First-principles data

Task: estimate the r²SCAN+rVV10 result for a short-circuited Rh(111)/Hf₀.₅Zr₀.₅O₂(111)/Rh(111) capacitor with the film in the ferroelectric Pca2_1 phase (6 cation planes thick, ordered alloy, fcc Rh strained to fit the film, abrupt single-domain model, polarization counted from cubic fluorite, with 1/2 O removed for each outermost cation at its top interface, polarized away from the top interface, planes counted from the interface that the polarization points away from) (remark: not checked against measurements).
Answer: density of states at the Fermi level in cation plane 1 0.094 per eV per cation, density of states at the Fermi level in cation plane 2 0.0047 per eV per cation, density of states at the Fermi level in cation plane 3 0.00025 per eV per cation, density of states at the Fermi level in cation plane 4 0.00026 per eV per cation, density of states at the Fermi level in cation plane 5 0.0045 per eV per cation and density of states at the Fermi level in cation plane 6 0.083 per eV per cation

Task: estimate the r²SCAN+rVV10 result for a short-circuited capacitor of orthorhombic Pca2_1 Hf₀.₅Zr₀.₅O₂(001) with TaC(001) electrodes (8 cation planes thick, ordered alloy, rock-salt TaC strained to the film, abrupt single-domain model, polarization relative to cubic fluorite, planes numbered from the interface the polarization points away from) (remark: not checked against measurements; the electrode is strained by up to 5.3%).
Answer: density of states at the Fermi level in cation plane 1 0.023 per eV per cation, density of states at the Fermi level in cation plane 2 0.0010 per eV per cation, density of states at the Fermi level in cation plane 3 7e-05 per eV per cation, density of states at the Fermi level in cation plane 4 6.4e-06 per eV per cation, density of states at the Fermi level in cation plane 5 2.5e-05 per eV per cation and density of states at the Fermi level in cation plane 6 0.00032 per eV per cation

Q: What does r²SCAN+rVV10 give for a shorted capacitor of polar (Pca21) HfO2 (001) between NiSi2(110) electrodes (8 cation planes thick, fluorite-type NiSi2 strained to fit the film, abrupt single-domain model, polarization counted from cubic fluorite, polarized from bottom to top, with one O moved from the film's outermost layer into the electrode at the top interface, one per 79 Å², neutral cell, planes counted from the interface that the polarization points away from) (remark: not checked against measurements)?
A: The density of states at the Fermi level in cation plane 1 is 0.045 per eV per cation, the density of states at the Fermi level in cation plane 2 is 0.0010 per eV per cation, the density of states at the Fermi level in cation plane 3 is 9.6e-05 per eV per cation, the density of states at the Fermi level in cation plane 4 is 9.2e-06 per eV per cation, the density of states at the Fermi level in cation plane 5 is 3.7e-05 per eV per cation and the density of states at the Fermi level in cation plane 6 is 0.00046 per eV per cation.

Task: estimate the r²SCAN+rVV10 result for a short-circuited TiN(111)/HfO₂(001)/TiN(111) capacitor with a polar Pca2_1 film and Ti-terminated electrodes (8 cation planes thick, rock-salt TiN strained to fit the film, abrupt single-domain model, polarization counted from cubic fluorite, with 1 O removed for each outermost cation at its top interface, polarized away from the top interface, planes counted from the interface that the polarization points away from) (remark: not checked against measurements).
Answer: density of states at the Fermi level in cation plane 1 0.53 per eV per cation, density of states at the Fermi level in cation plane 2 0.022 per eV per cation, density of states at the Fermi level in cation plane 3 0.0022 per eV per cation, density of states at the Fermi level in cation plane 4 0.00017 per eV per cation, density of states at the Fermi level in cation plane 5 0.00013 per eV per cation and density of states at the Fermi level in cation plane 6 0.0015 per eV per cation

Q: What does r²SCAN+rVV10 give for a wurtzite ZnO(0001) capacitor with N-terminated WN(0001) electrodes under short-circuit boundary conditions (8 cation layers thick, NiAs-type WN strained to match the film, single domain with abrupt interfaces, layers numbered along the polarization direction) (remark: not checked against measurements; an electrode reconstructed)?
A: The density of states at the Fermi level in cation plane 1 is 0.013 per eV per cation, the density of states at the Fermi level in cation plane 2 is 0.00073 per eV per cation, the density of states at the Fermi level in cation plane 3 is 0.00016 per eV per cation, the density of states at the Fermi level in cation plane 4 is 0.00012 per eV per cation, the density of states at the Fermi level in cation plane 5 is 0.00040 per eV per cation and the density of states at the Fermi level in cation plane 6 is 0.0017 per eV per cation.

Q: What does r²SCAN+rVV10 give for a ferroelectric Pca2_1 ZrO₂(111) film sandwiched between Ru(0001) electrodes under short-circuit conditions (8 cation planes thick, hcp Ru strained to fit the film, abrupt single-domain model, polarization counted from cubic fluorite, planes counted from the interface that the polarization points away from) (remark: not checked against measurements)?
A: The density of states at the Fermi level in cation plane 1 is 0.088 per eV per cation, the density of states at the Fermi level in cation plane 2 is 0.0047 per eV per cation, the density of states at the Fermi level in cation plane 3 is 0.00025 per eV per cation, the density of states at the Fermi level in cation plane 4 is 1.7e-05 per eV per cation, the density of states at the Fermi level in cation plane 5 is 1.6e-05 per eV per cation and the density of states at the Fermi level in cation plane 6 is 0.00031 per eV per cation.

Task: estimate the r²SCAN+rVV10 result for a ferroelectric Pca2_1 Hf₀.₅Zr₀.₅O₂(111) film sandwiched between Ru(0001) electrodes under short-circuit conditions (6 cation planes thick, ordered alloy, hcp Ru strained to fit the film, abrupt single-domain model, polarization counted from cubic fluorite, with V in place of all the outermost cations and 1/2 O added for each outermost cation at its top interface, polarized toward the top interface, planes counted from the interface that the polarization points away from) (remark: not checked against measurements; the film became distorted at an interface).
Answer: density of states at the Fermi level in cation plane 1 0.077 per eV per cation, density of states at the Fermi level in cation plane 2 0.0045 per eV per cation, density of states at the Fermi level in cation plane 3 0.00023 per eV per cation, density of states at the Fermi level in cation plane 4 0.00063 per eV per cation, density of states at the Fermi level in cation plane 5 0.017 per eV per cation and density of states at the Fermi level in cation plane 6 1.6 per eV per cation

Task: estimate the r²SCAN+rVV10 result for a ferroelectric Pca2_1 Hf₀.₅Zr₀.₅O₂(001) film sandwiched between W(110) electrodes under short-circuit conditions (8 cation planes thick, ordered alloy, bcc W strained to the oxide's in-plane lattice, abrupt single-domain model, P relative to fluorite (cubic), polarization up, one extra H atom between cation planes 4 and 5 from the bottom, 79 Å² per H, neutral, plane index counted from the interface the polarization points away from) (remark: not checked against measurements).
Answer: density of states at the Fermi level in cation plane 1 0.11 per eV per cation, density of states at the Fermi level in cation plane 2 0.0068 per eV per cation, density of states at the Fermi level in cation plane 3 0.00039 per eV per cation, density of states at the Fermi level in cation plane 4 3.3e-05 per eV per cation, density of states at the Fermi level in cation plane 5 6.2e-05 per eV per cation and density of states at the Fermi level in cation plane 6 0.00067 per eV per cation

Task: estimate the r²SCAN+rVV10 result for a wurtzite Zn₀.₆₇Mg₀.₃₃O(0001) capacitor with W-terminated WN(0001) electrodes under short-circuit boundary conditions (8 cation planes thick, ordered alloy with zigzag chains of the rarer cation, NiAs-type WN strained to fit the film, single domain, planes counted from the interface that the polarization points away from) (remark: not checked against measurements; an interface reacted).
Answer: density of states at the Fermi level in cation plane 1 0.032 per eV per cation, density of states at the Fermi level in cation plane 2 0.011 per eV per cation, density of states at the Fermi level in cation plane 3 0.0079 per eV per cation, density of states at the Fermi level in cation plane 4 0.0050 per eV per cation, density of states at the Fermi level in cation plane 5 0.0050 per eV per cation and density of states at the Fermi level in cation plane 6 0.0084 per eV per cation

Q: What does r²SCAN+rVV10 give for a short-circuited Ru(0001)/wurtzite AlN(0001)/Ru(0001) capacitor (8 cation planes thick, hcp Ru strained to fit the film, abrupt single-domain model, with 2/3 N added for each outermost cation at its top interface, polarized away from the top interface, planes counted from the interface that the polarization points away from) (remark: not checked against measurements)?
A: The density of states at the Fermi level in cation plane 1 is 0.0043 per eV per cation, the density of states at the Fermi level in cation plane 2 is 0.00039 per eV per cation, the density of states at the Fermi level in cation plane 3 is 4.2e-05 per eV per cation, the density of states at the Fermi level in cation plane 4 is 1.1e-05 per eV per cation, the density of states at the Fermi level in cation plane 5 is 4.2e-05 per eV per cation and the density of states at the Fermi level in cation plane 6 is 0.00039 per eV per cation.